Computed values

HSE06 hybrid DFT predicts that a W-on-Sc substitution in Sr-Sc-Pt-In compound SrScPt2In in I-4m2 (1 of 5 replaced) has a near-Fermi-level density of states (DOS, window half-width ≈ 0.4 eV) of 0.505 states/eV per atom.
GGA-PBEsol predicts that a neutral H interstitial defect in K2IrF6 (potassium iridium fluoride) in P-3m1 (simulation box of 27 atoms) has a near-Fermi-level density of states (DOS, window half-width ≈ 0.4 eV) of 0.544 states/eV per atom, a spin polarization near EF of -42.58 %, a total magnetic moment per cell of 2 Bohr magnetons and a largest atomic spin magnetic moment of 0.458 Bohr magnetons.
GGA-PBEsol gives a neutral P-on-Mn antisite in BaMnRhP2 (barium manganese rhodium phosphide) in I-4m2 (simulation box of 25 atoms) a near-Fermi-level density of states (DOS, window half-width ≈ 0.4 eV) of 0.579 states/eV per atom.
HSE06 hybrid DFT gives a Ge-on-Al substitution in Ta-Ru-Al compound Ta3Ru4Al in P4/mmm (1 of 4 replaced) a near-Fermi-level density of states (DOS, window half-width ≈ 0.4 eV) of 0.342 states/eV per atom.
TM predicts that an Al-on-Ge substitution in CoNi3GeSi3 in R3 (1 of 4 replaced) has a near-Fermi-level density of states (DOS, window half-width ≈ 0.4 eV) of 0.336 states/eV per atom.
HSEsol gives Sc2Co3Si (scandium cobalt silicide) in P63/mmc a near-Fermi-level density of states (DOS, window half-width ≈ 0.4 eV) of 0.396 states/eV per atom.
GGA-PBEsol predicts that Sc3SnO (scandium tin oxide) in Pm-3m has a near-Fermi-level density of states (DOS, window half-width ≈ 0.4 eV) of 0.939 states/eV per atom.
HSE06 hybrid DFT predicts that a neutral C monovacancy (site 1 of 3) in HfTi4C5 (hafnium titanium carbide) in R-3m (simulation box of 40 atoms) has a near-Fermi-level density of states (DOS, window half-width ≈ 0.4 eV) of 0.134 states/eV per atom.
GGA-PBEsol gives a Zr-on-Ta substitution (8-fold site) in Ta-Mo compound TaMo in I4/mmm (1 of 16 replaced) a near-Fermi-level density of states (DOS, window half-width ≈ 0.4 eV) of 0.685 states/eV per atom.
r2SCAN+SOC gives a neutral Ge vacancy (site 2 of 4) in Ge4Si11C in Cm (32-atom cell) a near-Fermi-level density of states (DOS, window half-width ≈ 0.4 eV) of 0.151 states/eV per atom.
GGA-PBEsol predicts that a Co-on-Ni substitution (next to 3 Fe and 9 Ni) in Fe-Ni compound FeNi4 in R-3m (1 of 28 replaced) has a near-Fermi-level density of states (DOS, window half-width ≈ 0.4 eV) of 1.309 states/eV per atom, a spin polarization near EF of -49.34 %, a total magnetic moment per cell of 35.36 Bohr magnetons and a largest atomic spin magnetic moment of 2.408 Bohr magnetons.
r2SCAN meta-GGA predicts that a neutral Ag-on-Au antisite (next to 6 Ag and 7 Au) in Pt-Au-Ag compound PtAu8Ag6 in R-3 (simulation box of 30 atoms) has a near-Fermi-level density of states (DOS, window half-width ≈ 0.4 eV) of 0.255 states/eV per atom.
r2SCAN+D3(BJ)-ATM gives a Ru-on-In substitution (site 3 of 3) in Pt-In compound Pt3In2 in P63/mmc (1 of 16 replaced) a near-Fermi-level density of states (DOS, window half-width ≈ 0.4 eV) of 0.274 states/eV per atom, a spin polarization near EF of -8.25 %, a total magnetic moment per cell of 3.571 Bohr magnetons and a largest atomic spin magnetic moment of 2.448 Bohr magnetons.
rVV10 predicts that a Bi-on-Ta substitution (next to 4 S and 2 Se) in Ta3MoS6Se2 in Imm2 (1 of 6 replaced) (remark: doubtful: the cells may differ in a second way, such as a distortion that only some of them made, so their differences needn't come from the stated change) has a near-Fermi-level density of states (DOS, window half-width ≈ 0.4 eV) of 0.536 states/eV per atom.
rSCAN gives a neutral W monovacancy (site 1 of 2) in NbW2MoS8 (niobium tungsten molybdenum sulfide) in Pmm2 (simulation box of 24 atoms) a near-Fermi-level density of states (DOS, window half-width ≈ 0.4 eV) of 0.532 states/eV per atom.
MS-B86bl predicts that cubic Laves phase TiCr2 has a near-Fermi-level density of states (DOS, window half-width ≈ 0.4 eV) of 0.641 states/eV per atom.
HISS predicts that a Ta-on-Sc substitution (14-fold site) in Sc-Co-Cu compound Sc3CoCu2 in P4/mmm (1 of 12 replaced) has a near-Fermi-level density of states (DOS, window half-width ≈ 0.4 eV) of 0.456 states/eV per atom, a spin polarization near EF of 11.28 %, a total magnetic moment per cell of 2.861 Bohr magnetons and a largest atomic spin magnetic moment of 1.652 Bohr magnetons.
MS-B86bl gives a neutral Fe monovacancy in tetragonal Heusler FeRh2Sn (simulation box of 32 atoms) a near-Fermi-level density of states (DOS, window half-width ≈ 0.4 eV) of 0.463 states/eV per atom, a spin polarization near EF of -25.13 %, a total magnetic moment per cell of 27.81 Bohr magnetons and a largest atomic spin magnetic moment of 3.302 Bohr magnetons.
HSE06 hybrid DFT predicts that a Cl-on-O substitution in Ba2LaRhO6 (barium lanthanum rhodium oxide) in Fm-3m (1 of 18 replaced) (remark: doubtful: the cell isn't fully relaxed) has a near-Fermi-level density of states (DOS, window half-width ≈ 0.4 eV) of 0.010 states/eV per atom, a total magnetic moment per cell of 5 Bohr magnetons and a largest atomic spin magnetic moment of 1.114 Bohr magnetons.
r2SCAN+rVV10 gives Cu substituting for Co (next to 4 Al and 4 Co) in Co3Al in Fm-3m (1 in 24) a near-Fermi-level density of states (DOS, window half-width ≈ 0.4 eV) of 0.785 states/eV per atom, a spin polarization near EF of -60.76 %, a total magnetic moment per cell of 37.22 Bohr magnetons and a largest atomic spin magnetic moment of 2.052 Bohr magnetons.
GGA-PBEsol gives the Ba-Ir-Cu-Zn compound Ba4IrCuZn2 in P-6m2 a near-Fermi-level density of states (DOS, window half-width ≈ 0.4 eV) of 0.770 states/eV per atom.
N12 gives an Au-on-Ta substitution (site 1 of 2) in 4Hb-TaS2 (1 of 12 replaced) a near-Fermi-level density of states (DOS, window half-width ≈ 0.4 eV) of 0.523 states/eV per atom.
r2SCAN+D3(BJ)-ATM predicts that Y5Ge3 (yttrium germanide) in P63/mcm has a near-Fermi-level density of states (DOS, window half-width ≈ 0.4 eV) of 0.520 states/eV per atom.
AM05 gives the Hf-Zr-Pd compound Hf3ZrPd2 in P4mm a near-Fermi-level density of states (DOS, window half-width ≈ 0.4 eV) of 0.688 states/eV per atom.